{"compound": "cubic KNbO3", "system": "(211) surface", "method": "r²SCAN", "remark": "may be polar", "E_surf [J m⁻²]": 2.13}
{"compound": "Na2Th3Ge3", "space_group": "P63/mcm, No. 193", "system": "(10-10) surface", "method": "r2SCAN+rVV10", "E_surf [J m⁻²]": 0.95}
{"compound": "Nb3WOs", "space_group": "R-3m, No. 166", "system": "(11-20) surface", "method": "r²SCAN", "E_surf [J m⁻²]": 2.87}
{"compound": "Cd16Be3SnS20", "space_group": "I-4", "system": "(100) surface", "method": "r²SCAN", "remark": "perhaps lowered by a distortion", "E_surf [J m⁻²]": 0.61}
{"compound": "BiNiFeSbS2", "space_group": "P21, No. 4", "system": "(100) surface", "method": "r2SCAN+rVV10", "E_surf [J m⁻²]": 0.74}
{"compound": "TlRh2O4", "space_group": "Pnma, No. 62", "system": "(001) surface", "method": "r²SCAN", "E_surf [J m⁻²]": 0.55}
{"compound": "ScTi2Ru4Bi", "space_group": "I4/mmm, No. 139", "system": "(110) surface", "method": "PBEsol", "E_surf [J m⁻²]": 1.96}
{"compound": "Ac5Si3", "space_group": "P63/mcm", "system": "(0001) surface", "method": "r²SCAN", "E_surf [J m⁻²]": 0.73}